Calculated properties

When a vacancy of O next to a vacancy of O in monoclinic ZrO2 [P21/c] (charge -1, spin 1/2, on the O site with 4 Zr at a mean 2.21 Å and the O site with 4 Zr at a mean 2.21 Å, about Ci symmetry, nucleus: Zr with 7 O at 2.03 to 2.29 Å, 3.93 Å from the atom with the most spin, mean of 2 alike) is calculated with PBEsol on HSE06 geometries (remark: hardly checked against measurements for such a metal; the orbital term is left out, and may be large; the isotropic part lacks core polarization), the b(⁹¹Zr) (axial hf coupling, A∥ = a + 2b) is -0.22 MHz.